K$_2$SbNbO$_6$ (Amm2) by GGA-PBEsol -> lattice constant a 7.930 angstrom, b-axis lattice constant 5.649 angstrom, lattice parameter c 5.654 angstrom